Simulation summary

[r2SCAN] amorphous InGaZnO4, Zn atom (bonded to 4 O; 3.43 Å from the defect) at interstitial H (charge -1; as a hydroxyl; nearest metals Ga at 2.3 Å, Ga at 2.5 Å, Zn at 2.8 Å, In at 2.9 Å and In at 3.0 Å) (remark: not checked against measurements; a learned potential made the glass; it may ionize in a larger cell; metals trap two of the electrons, and in HSE06 such forms are almost never as stable as charge +1; includes a lasting rearrangement of the glass; without the cell's charged background, about 0.2 eV higher per unit of positive charge; with the core hole its sign may differ): initial-state Zn 1s binding-energy shift (relative to its element's mean in the defect-free film) = -0.07 eV, initial-state Zn 1s binding-energy shift (relative to the same atom without the defect) = -0.58 eV